Calculated properties

According to r2SCAN, an O vacancy holding two H (charge 0) in amorphous phase of In-Ga-Zn-O with 3:2:1 cation stoichiometry (remark: not checked against measurements; a learned potential made the glass; with the core hole its sign may differ; some sites include a lasting rearrangement of the glass) has a defect-induced change in the average initial-state 1s binding energy of the same oxygen atoms within 4 Å of the defect (mean across 8 sites) of 0.04 eV, an O 1s core-level shift ΔEB in the initial-state approximation, averaged over all O within 4 Å of the defect and referenced to those atoms without the defect (lowest value among 8 sites) of -0.13 eV, an initial-state O 1s binding energy shift (averaged over O atoms within 4 Å of the defect, relative to the same atoms in the defect-free structure, maximum of 8 sites) of 0.36 eV and a scatter (1σ) of the initial-state O 1s binding-energy shift among 8 sites, each averaged over the O within 4 Å of the defect, relative to the same atoms without it of 0.15 eV. At the r2SCAN level, an O atom (bonded to 4 Zn; 3.70 Å from the defect) at interstitial H (charge +1; as a hydroxyl; nearest metals Zn at 2.4 Å, Zn at 2.4 Å, Zn at 2.5 Å, In at 2.7 Å and Zn at 2.7 Å) in amorphous indium-zinc oxide (1:5 In:Zn) (remark: not checked against measurements; a learned potential made the glass; without the cell's charged background, about 0.2 eV higher per unit of positive charge; with the core hole its sign may differ) shows an O 1s binding energy shift without final-state effects, relative to the O average in the defect-free film of 0.02 eV and an O 1s binding energy shift without final-state effects, relative to the same atom in the absence of the defect of 0.05 eV. According to r2SCAN, an O atom (bonded to 1 Ga and 3 Zn; to 1 Ga and 2 Zn without the defect; 2.97 Å from the defect) at interstitial H (charge -1; as a hydroxyl; nearest metals Zn at 2.4 Å, Zn at 2.4 Å, Zn at 2.6 Å, Zn at 2.7 Å and Zn at 3.2 Å) in amorphous gallium-zinc oxide (1:1 Ga:Zn) (remark: not checked against measurements; a learned potential made the glass; metals trap two of the electrons; includes a lasting rearrangement of the glass; without the cell's charged background, about 0.2 eV higher per unit of positive charge; with the core hole its sign may differ) has an O 1s binding energy shift without final-state effects, relative to the O average in the defect-free film of 0.05 eV and an O 1s binding energy shift without final-state effects, relative to the same atom in the absence of the defect of -0.01 eV. According to r2SCAN, an O atom (neighbours Ga at 1.86 Å (which has 4 O), Ga at 1.89 Å (3 O), In at 2.13 Å (6 O); 2.42 Å from the defect) at an O vacancy holding one H (charge -1; as H on metal; the missing O was bonded to 1 In and 2 Ga; nearest metals Ga at 1.4 Å, Ga at 1.6 Å, In at 2.4 Å, Ga at 2.9 Å and Ga at 3.4 Å) in amorphous indium-gallium oxide (1:5 In:Ga) (remark: not checked against measurements; a learned potential made the glass; metals trap two of the electrons, and in HSE06 such forms are almost never as stable as charge +1; without the cell's charged background, about 0.2 eV higher per unit of positive charge; with the core hole its sign may differ) has an O 1s binding energy shift without final-state effects, relative to the O average in the defect-free film of -0.63 eV and an O 1s binding energy shift without final-state effects, relative to the same atom in the absence of the defect of -0.34 eV. At the r2SCAN level, an O atom (bonded to 3 Ga; 3.54 Å from the defect) at interstitial H (charge -1; as a hydroxyl; nearest metals Zn at 2.4 Å, Ga at 2.5 Å, Zn at 2.6 Å, Ga at 2.6 Å and In at 3.1 Å) in amorphous In-Ga-Zn oxide (In:Ga:Zn = 1:4:1) (remark: not checked against measurements; a learned potential made the glass; metals trap two of the electrons, and in HSE06 such forms are almost never as stable as charge +1; includes a lasting rearrangement of the glass; without the cell's charged background, about 0.2 eV higher per unit of positive charge; with the core hole its sign may differ) shows an O 1s binding energy shift without final-state effects, relative to the O average in the defect-free film of 0.39 eV and an O 1s binding energy shift without final-state effects, relative to the same atom in the absence of the defect of -0.11 eV. At the r2SCAN level, an O atom (neighbours In at 2.08 Å (which has 5 O), In at 2.20 Å (6 O), In at 2.29 Å (5 O), In at 2.45 Å (6 O); 2.32 Å from the defect) at an O vacancy (charge +2; the missing O was bonded to 4 In; nearest metals In at 2.5 Å, In at 2.5 Å, In at 2.5 Å, In at 2.7 Å and In at 3.5 Å) in amorphous In2O3 (remark: not checked against measurements; a learned potential made the glass; without the cell's charged background, about 0.2 eV higher per unit of positive charge; with the core hole its sign may differ) shows an O 1s binding energy shift without final-state effects, relative to the O average in the defect-free film of 0.25 eV and an O 1s binding energy shift without final-state effects, relative to the same atom in the absence of the defect of 0.76 eV. According to r2SCAN, an O atom (bonded to 1 In and 3 Zn; 3.36 Å from the defect) at an O vacancy holding one H (charge +1; as H on metal; the missing O was bonded to 1 In and 2 Zn; nearest metals Zn at 1.8 Å, In at 2.0 Å, Zn at 2.6 Å, Zn at 3.4 Å and Zn at 3.4 Å) in amorphous phase of In-Ga-Zn-O with 2:1:3 cation stoichiometry (remark: not checked against measurements; a learned potential made the glass; without the cell's charged background, about 0.2 eV higher per unit of positive charge; with the core hole its sign may differ) has an O 1s binding energy shift without final-state effects, relative to the O average in the defect-free film of 0.07 eV and an O 1s binding energy shift without final-state effects, relative to the same atom in the absence of the defect of 0.20 eV. At the r2SCAN level, an O atom (bonded to 3 In; 3.38 Å from the defect) at interstitial H (charge -1; as H on metal; nearest metals Ga at 1.6 Å, In at 2.3 Å, In at 2.9 Å, In at 3.5 Å and In at 3.6 Å) in amorphous indium-gallium oxide (2:1 In:Ga) (remark: not checked against measurements; a learned potential made the glass; usually not the lowest form at this charge; includes a lasting rearrangement of the glass; without the cell's charged background, about 0.2 eV higher per unit of positive charge; with the core hole its sign may differ) shows an O 1s binding energy shift without final-state effects, relative to the O average in the defect-free film of -0.23 eV and an O 1s binding energy shift without final-state effects, relative to the same atom in the absence of the defect of -0.13 eV. According to r2SCAN, an O atom (bonded to 2 Ga and 1 Zn; 2.56 Å from the defect) at interstitial H (charge -1; as a hydroxyl; nearest metals Ga at 2.3 Å, Zn at 2.5 Å, Zn at 2.8 Å, Ga at 2.9 Å and In at 2.9 Å) in amorphous phase of In-Ga-Zn-O with 2:3:1 cation stoichiometry (remark: not checked against measurements; a learned potential made the glass; it may ionize in a larger cell; metals trap two of the electrons, and in HSE06 such forms are almost never as stable as charge +1; without the cell's charged background, about 0.2 eV higher per unit of positive charge; with the core hole its sign may differ) has an O 1s binding energy shift without final-state effects, relative to the O average in the defect-free film of -0.66 eV and an O 1s binding energy shift without final-state effects, relative to the same atom in the absence of the defect of -0.14 eV. According to r2SCAN, an O atom (bonded to 1 In, 1 Ga and 1 Zn; to 2 In, 1 Ga and 1 Zn without the defect; 2.43 Å from the defect) at an O vacancy with one H 3.1 Å away (charge -1; as H on metal; the missing O was bonded to 1 In, 1 Ga and 2 Zn; the metals nearest to the vacant site are In at 1.7 Å, In at 2.1 Å, Zn at 2.2 Å, Ga at 2.7 Å and Zn at 3.2 Å) in amorphous phase of In-Ga-Zn-O with 1:1:2 cation stoichiometry (remark: not checked against measurements; a learned potential made the glass; metals trap two of the electrons, and in HSE06 such forms are almost never as stable as charge +1; includes a lasting rearrangement of the glass; without the cell's charged background, about 0.2 eV higher per unit of positive charge; with the core hole its sign may differ) has an O 1s binding energy shift without final-state effects, relative to the O average in the defect-free film of -0.15 eV and an O 1s binding energy shift without final-state effects, relative to the same atom in the absence of the defect of 0.44 eV. According to r2SCAN, an O atom (neighbours Zn at 1.90 Å (which has 5 O), In at 2.09 Å (5 O), In at 2.13 Å (6 O), In at 2.25 Å (6 O)) in amorphous indium-zinc oxide (2:1 In:Zn) (defect-free, melt-quenched sample 6) (remark: not checked against measurements; a learned potential made the glass) has an O 1s binding energy shift without final-state effects, relative to the O average in the defect-free film of -0.27 eV. At the r2SCAN level, an O atom (bonded to 3 In and 1 Ga; 2.86 Å from the defect) at an O vacancy holding two H (charge 0; as one H on metal and a hydroxyl; the missing O was bonded to 2 In and 1 Ga; nearest metals Ga at 1.9 Å, In at 2.3 Å, In at 2.5 Å, Zn at 3.2 Å and Zn at 3.8 Å) in amorphous phase of In-Ga-Zn-O with 5:1:6 cation stoichiometry (remark: not checked against measurements; a learned potential made the glass; it may ionize in a larger cell; with the core hole its sign may differ) shows an O 1s binding energy shift without final-state effects, relative to the O average in the defect-free film of 0.14 eV and an O 1s binding energy shift without final-state effects, relative to the same atom in the absence of the defect of 0.07 eV. At the r2SCAN level, an O atom (bonded to 3 Ga; 2.64 Å from the defect) at an O vacancy with one H 3.0 Å away (charge -1; as H on metal; the missing O was bonded to 3 Ga; the metals nearest to the vacant site are Ga at 1.0 Å, Ga at 1.8 Å, Ga at 2.5 Å, Ga at 3.0 Å and Ga at 3.2 Å) in amorphous Ga2O3 (remark: not checked against measurements; a learned potential made the glass; metals trap two of the electrons; includes a lasting rearrangement of the glass; without the cell's charged background, about 0.2 eV higher per unit of positive charge; with the core hole its sign may differ) shows an O 1s binding energy shift without final-state effects, relative to the O average in the defect-free film of -0.40 eV and an O 1s binding energy shift without final-state effects, relative to the same atom in the absence of the defect of -0.77 eV. At the r2SCAN level, an O atom (bonded to 3 In; to 4 In without the defect; 2.92 Å from the defect) at an O vacancy (charge +2; the missing O was bonded to 2 In and 1 Ga; nearest metals In at 1.4 Å, In at 2.5 Å, Zn at 2.9 Å, Ga at 3.0 Å and Zn at 3.3 Å) in amorphous In-Ga-Zn oxide (In:Ga:Zn = 5:1:3) (remark: not checked against measurements; a learned potential made the glass; includes a lasting rearrangement of the glass; without the cell's charged background, about 0.2 eV higher per unit of positive charge; with the core hole its sign may differ) shows an O 1s binding energy shift without final-state effects, relative to the O average in the defect-free film of -0.69 eV and an O 1s binding energy shift without final-state effects, relative to the same atom in the absence of the defect of -0.20 eV. According to r2SCAN, an O atom (bonded to 2 In and 1 Zn; 3.19 Å from the defect) at an O vacancy holding one H (charge -1; as H on metal; the missing O was bonded to 1 In and 3 Zn; nearest metals Zn at 1.7 Å, Zn at 1.9 Å, In at 2.0 Å, Zn at 2.1 Å and Zn at 3.3 Å) in amorphous In-Ga-Zn oxide (In:Ga:Zn = 3:1:2) (remark: not checked against measurements; a learned potential made the glass; it may ionize in a larger cell; metals trap two of the electrons, and in HSE06 such forms are almost never as stable as charge +1; without the cell's charged background, about 0.2 eV higher per unit of positive charge; with the core hole its sign may differ) has an O 1s binding energy shift without final-state effects, relative to the O average in the defect-free film of 0.06 eV and an O 1s binding energy shift without final-state effects, relative to the same atom in the absence of the defect of 0.03 eV. At the r2SCAN level, an O atom (bonded to 1 In, 1 Ga and 2 Zn; 3.71 Å from the defect) at an O vacancy holding one H (charge +1; as H on metal; the missing O was bonded to 2 In and 1 Zn; nearest metals In at 2.0 Å, Zn at 2.1 Å, In at 2.1 Å, Zn at 2.9 Å and Ga at 3.6 Å) in amorphous phase of In-Ga-Zn-O with 2:1:2 cation stoichiometry (remark: not checked against measurements; a learned potential made the glass; without the cell's charged background, about 0.2 eV higher per unit of positive charge; with the core hole its sign may differ) shows an O 1s binding energy shift without final-state effects, relative to the O average in the defect-free film of 0.37 eV and an O 1s binding energy shift without final-state effects, relative to the same atom in the absence of the defect of 0.07 eV. At the r2SCAN level, an O atom (neighbours Ga at 1.85 Å (which has 4 O), Ga at 1.88 Å (4 O), Ga at 1.97 Å (5 O); 2.89 Å from the defect) at interstitial H (charge -1; as H on metal; nearest metals Ga at 1.7 Å, In at 1.9 Å, Ga at 3.0 Å, Ga at 3.3 Å and In at 3.3 Å) in amorphous In-Ga oxide (In:Ga = 1:2) (remark: not checked against measurements; a learned potential made the glass; usually not the lowest form at this charge; without the cell's charged background, about 0.2 eV higher per unit of positive charge; with the core hole its sign may differ) shows an O 1s binding energy shift without final-state effects, relative to the O average in the defect-free film of 0.26 eV and an O 1s binding energy shift without final-state effects, relative to the same atom in the absence of the defect of -0.49 eV. According to r2SCAN, an O atom (bonded to 3 In and 1 Ga; 3.12 Å from the defect) at an O vacancy holding one H (charge -1; as H on metal; the missing O was bonded to 3 In and 1 Zn; nearest metals In at 1.8 Å, In at 2.1 Å, Zn at 2.2 Å, In at 2.3 Å and Ga at 3.2 Å) in amorphous phase of In-Ga-Zn-O with 2:1:1 cation stoichiometry (remark: not checked against measurements; a learned potential made the glass; it may ionize in a larger cell; metals trap two of the electrons, and in HSE06 such forms are almost never as stable as charge +1; without the cell's charged background, about 0.2 eV higher per unit of positive charge; with the core hole its sign may differ) has an O 1s binding energy shift without final-state effects, relative to the O average in the defect-free film of 0.05 eV and an O 1s binding energy shift without final-state effects, relative to the same atom in the absence of the defect of -0.15 eV. At the r2SCAN level, an O atom (bonded to 1 In, 1 Ga and 1 Zn; 2.86 Å from the defect) at interstitial H (charge -1; as a hydroxyl; nearest metals Zn at 2.4 Å, In at 2.6 Å, Ga at 2.6 Å, Ga at 2.6 Å and Zn at 2.7 Å) in amorphous In-Ga-Zn oxide (In:Ga:Zn = 1:3:6) (remark: not checked against measurements; a learned potential made the glass; metals trap two of the electrons, and in HSE06 such forms are almost never as stable as charge +1; without the cell's charged background, about 0.2 eV higher per unit of positive charge; with the core hole its sign may differ) shows an O 1s binding energy shift without final-state effects, relative to the O average in the defect-free film of -0.23 eV and an O 1s binding energy shift without final-state effects, relative to the same atom in the absence of the defect of 0.04 eV. At the r2SCAN level, an O atom (bonded to 3 Ga; 3.10 Å from the defect) at interstitial H (charge -1; as a hydroxyl; nearest metals Ga at 2.4 Å, Zn at 2.5 Å, Zn at 3.1 Å, Ga at 3.1 Å and Zn at 3.2 Å) in amorphous gallium-zinc oxide (2:1 Ga:Zn) (remark: not checked against measurements; a learned potential made the glass; it may ionize in a larger cell; metals trap two of the electrons; without the cell's charged background, about 0.2 eV higher per unit of positive charge; with the core hole its sign may differ) shows an O 1s binding energy shift without final-state effects, relative to the O average in the defect-free film of 0.68 eV and an O 1s binding energy shift without final-state effects, relative to the same atom in the absence of the defect of 0.23 eV. According to r2SCAN, an O atom (bonded to 3 Ga; 2.57 Å from the defect) at interstitial H (charge -1; as H on metal; nearest metals Ga at 1.5 Å, Ga at 2.5 Å, Ga at 2.8 Å, Ga at 2.9 Å and Ga at 2.9 Å) in amorphous gallium-zinc oxide (5:1 Ga:Zn) (remark: not checked against measurements; a learned potential made the glass; usually not the lowest form at this charge; includes a lasting rearrangement of the glass; without the cell's charged background, about 0.2 eV higher per unit of positive charge; with the core hole its sign may differ) has an O 1s binding energy shift without final-state effects, relative to the O average in the defect-free film of -0.01 eV and an O 1s binding energy shift without final-state effects, relative to the same atom in the absence of the defect of -0.21 eV. According to r2SCAN, an O atom (bonded to 2 In and 2 Zn; 2.85 Å from the defect) at an O vacancy holding two H (charge 0; as two H on metals; the missing O was bonded to 2 In, 1 Ga and 1 Zn; nearest metals In at 2.0 Å, Ga at 2.3 Å, Zn at 2.6 Å, In at 2.6 Å and Zn at 3.5 Å) in low-density amorphous InGaZnO₄ (4.75 g/cm³) (remark: not checked against measurements; a learned potential made the glass; includes a lasting rearrangement of the glass; with the core hole its sign may differ) has an O 1s binding energy shift without final-state effects, relative to the O average in the defect-free film of 0.43 eV and an O 1s binding energy shift without final-state effects, relative to the same atom in the absence of the defect of 0.30 eV. At the r2SCAN level, an O atom (bonded to 1 In, 2 Ga and 1 Zn; 2.91 Å from the defect) at an O vacancy (charge +2; the missing O was bonded to 1 In and 2 Ga; nearest metals In at 2.4 Å, Ga at 2.4 Å, Zn at 2.7 Å, Zn at 2.8 Å and Zn at 3.0 Å) in amorphous phase of In-Ga-Zn-O with 1:2:1 cation stoichiometry (remark: not checked against measurements; a learned potential made the glass; without the cell's charged background, about 0.2 eV higher per unit of positive charge; with the core hole its sign may differ) shows an O 1s binding energy shift without final-state effects, relative to the O average in the defect-free film of 0.82 eV and an O 1s binding energy shift without final-state effects, relative to the same atom in the absence of the defect of 0.12 eV. According to r2SCAN, an O atom (bonded to 4 Zn; 2.80 Å from the defect) at an O vacancy (charge +2; the missing O was bonded to 1 Ga and 2 Zn; nearest metals Zn at 1.8 Å, Zn at 1.8 Å, Ga at 2.9 Å, Zn at 3.1 Å and Zn at 3.5 Å) in amorphous Ga-Zn oxide (Ga:Zn = 1:5) (remark: not checked against measurements; a learned potential made the glass; without the cell's charged background, about 0.2 eV higher per unit of positive charge; with the core hole its sign may differ) has an O 1s binding energy shift without final-state effects, relative to the O average in the defect-free film of 0.27 eV and an O 1s binding energy shift without final-state effects, relative to the same atom in the absence of the defect of 0.51 eV.